DFT results

Compound	Space group	System	Functional	Remark	γ_surf [J/m²]
Ni3AgSn2Bi	Cm	(010) surface, 10.4 Å film	r2SCAN+rVV10	doubtful: it includes the strain energy of another functional's geometry	1.18
CaHgBr2 (11-20)	R-3m, No. 166	4.1 Å thick layer	r2SCAN+SOC	doubtful: it includes the strain energy of another functional's geometry	0.16